First-principles data

## BaCaZnN2 (space group Cmcm)
DFT-LDA results
remark: doubtful: the cell and its end members may not have kept one structure
enthalpy of mixing ΔH_mix from the I4/mmm end members Ca2ZnN2 and Ba2ZnN2: 88.81 meV atom⁻¹